Simulation summary

Within HSE06, Ni2V4O9 in P-3c1 is found to have a ΔE_f of -2.35 eV atom⁻¹.

Nb3S4(10-10) surface in P6_3/m was studied in BEEF-vdW, on RPBE's structures, where its adsorption energy ΔE_H calculated with the BEEF-vdW functional equals -0.86 eV, its CO adsorption energy (BEEF-vdW) equals -1.97 eV and its BEEF-vdW adsorption energy of H relative to that of CO equals 1.10 eV.

Within r2SCAN+rVV10, Na24Er7LuBr48 in P-1 is found to have a bulk modulus B_0 of 22 GPa.

Ba2ZnN2 in I4/mmm was studied in r2SCAN, where its magnetic moment equals 0.00 μ_B/atom.